Q: What does r2SCAN meta-GGA give for monoclinic CdHgC4N4Se2S2 (C2, no. 5)?
A: The ρ_calc is 3.479 g/cm3, the average distance from each atom to its closest neighbor is 1.500 Å, the lattice parameter a is 16.52 Å, the c-axis length is 11.70 Å, the conventional unit-cell parameter β is 134.6 ° and the mean nearest-neighbor distance d_NN(Se) is 1.796 Å.

Q: What does HSE06 hybrid DFT give for Na2LiBi (P63/mmc)?
A: The theoretical direct band gap is 0.497 eV.

Task: estimate the rVV10 result for orthorhombic Tl4O4Cl2IBr (Fmm2, no. 42).
Answer: E_f -0.77 eV per atom

Task: estimate the r2SCAN meta-GGA result for rhombohedral CaAl2P2 (R-3m, no. 166).
Answer: directionally averaged hole effective mass (harmonic mean) 0.242 m_e

Task: estimate the rSCAN result for rhombohedral Al5P3As2 (R3m, no. 160) (+1.2% equibiaxial strain in (0001)).
Answer: theoretical E_g 1.77 eV

Task: estimate the rVV10 result for trigonal TiW3S5Te3 (P3m1, no. 156).
Answer: E_f -0.61 eV per atom

Task: estimate the rev-vdW-DF2 result for hexagonal HfNi6Sn (P-6m2, no. 187).
Answer: V/N 12.7 Å³/atom

Q: What does r2SCAN meta-GGA give for HgV2O6 (C2/m)?
A: The directionally averaged hole effective mass (harmonic mean) is 2.247 m_e.

Q: What does TASK give for orthorhombic Sn2Si3 (Imm2, no. 44) (cell parameters taken from Ge2Si3)?
A: The average DOS within approximately ±0.2 eV of the Fermi level is 0.064 states/eV per atom.

Task: estimate the optB88-vdW result for tetragonal Sr2SSe (P4/mmm, no. 123).
Answer: V/N 29.4 Å³/atom

Task: estimate the DFT (PBEsol) result for NiSnO3 (R-3) (-1.5% uniaxial strain along [11-20]).
Answer: theoretical E_g 0.55 eV

Q: What does r2SCAN meta-GGA give for orthorhombic BaCaAg4Sn4 (Cmmm, no. 65)?
A: The average distance between Ca and its 16 nearest neighbours is 3.678 Å.